Computed values

## Li3AlN2 [Ia-3], Li vacancy
r2SCAN with HSE06 band edges results
remark: further charges may be stable
N_unpaired (q = 0): 1
N_unpaired (q = -1): 0.00

## monoclinic Sr₂SiO₄, Al on the Si site
r2SCAN with HSE06 band edges results
N_unpaired (q = +2): 1
N_unpaired (q = +1): 0.00
N_unpaired (q = 0): 1
N_unpaired (q = -1): 0.00